DFT results

| crystal | symmetry | case | functional | result |
|---|---|---|---|---|
| ZrCu2Si2 | I4/mmm | - | DFT-r2SCAN | r2SCAN resistivity of a square wire of width 8 nm at 300 K, including any spin-orbit correction 65.9 micro-ohm cm; r2SCAN Drude scattering time τ of electrons at 300 K, including any SOC correction 20.9 fs; Ziman resistivity ρe-ph at T = 77 K (r²SCAN plus SOC correction, if any) 3.54 micro-ohm cm; ħω_p (r2SCAN, incl. any SOC correction) 3.00 eV; temperature coefficient of the phonon-limited resistivity at 300 K 0.379 % per K; ratio of worst-direction to best-direction resistivity in r2SCAN, after any SOC correction 1.20 |
| Sc2Ti3Ge4 | P21/c | (30-2) surface | DFT-r2SCAN | work function φ 3.85 eV |
| Ta4SiC2 | No. 63 | - | DFT-r2SCAN | electrical resistivity at 300 K 54.9 micro-ohm cm |
| calcium zirconium oxide (Ca4Zr3O10) | No. 61 | - | DFT-HSE06 | enthalpy of formation -3.37 eV/atom |
| manganese germanide (Mn5Ge) | No. 65 | - | r2SCAN, from the optical spectrum | intraband plasma energy ħω_p 3.69 eV |
| CaMgPd intermetallic | No. 62 | - | DFT-r2SCAN | phonon-limited electrical resistivity at 300 K in the lowest-resistivity direction 8.49 micro-ohm cm |
| Ba12Pd5Cu intermetallic | No. 12 | (001) surface plane | r2SCAN+rVV10 | specific surface energy 0.27 J/m^2 |
| calcium palladium germanide (Ca3Pd4Ge4) | No. 71 | - | isotropic Eliashberg theory in r2SCAN | Tc (iso. Eliashberg, r2SCAN, incl. any SOC correction) 0.4 K |
| lanthanum nickel silicide (LaNi2Si2) | No. 15 | - | DFT-r2SCAN | enthalpy of formation -0.78 eV/atom |
| calcium vanadium oxide (Ca2V2O7) | No. 2 | - | r2SCAN+rVV10 | magnetization M 0.00 μB per atom |
| B6As | R-3m | (10-11) surface | r2SCAN+rVV10 | specific surface energy 2.44 J/m^2 |
| Cd3Se2S | No. 9 | - | DFT-HSE06 | enthalpy of formation -0.76 eV/atom |
| WNi6Al intermetallic | No. 123 | (113) surface plane, non-spin-polarized | DFT-r2SCAN | work function φ 4.86 eV |
| wurtzite AlN | No. 186 | - | a calculation of effective masses (r2SCAN on HSE06's structure, without spin-orbit coupling) | depth of the highest opposite-spin valence state below the valence band maximum 0.00 eV |
| CsAg(SeO4)2 | No. 12 | - | DFT-r2SCAN | max. principal κL (300 K, BTE, r2SCAN) 2.43 W/mK |
| potassium sodium manganese oxide (KNaMnO2) | No. 12 | - | r2SCAN+U | shear modulus of elasticity 22 GPa; elastic modulus 55 GPa |